DFT results

With r2SCAN meta-GGA, we obtain for CeMgPd (P-62m) an imaginary part of the interband dielectric function at 0.5 eV of 87, an imaginary part of the interband dielectric function at 0.75 eV of 51, an imaginary part of the interband dielectric function at 1 eV of 31, an imaginary part of the interband dielectric function at 1.25 eV of 25, an imaginary part of the interband dielectric function at 1.5 eV of 23 and an imaginary part of the interband dielectric function at 2 eV of 13.
Calculations on CoPd7 (Fm-3m) with r2SCAN meta-GGA yield an imaginary part of the interband dielectric function at 0.5 eV of 74, an imaginary part of the interband dielectric function at 0.75 eV of 48, an imaginary part of the interband dielectric function at 1 eV of 43, an imaginary part of the interband dielectric function at 1.25 eV of 34, an imaginary part of the interband dielectric function at 1.5 eV of 27 and an imaginary part of the interband dielectric function at 2 eV of 18.
With r2SCAN meta-GGA, we obtain for YbIr2 (Fd-3m) an imaginary part of the interband dielectric function at 3 eV of 11 and an imaginary part of the interband dielectric function at 5 eV of 6.4.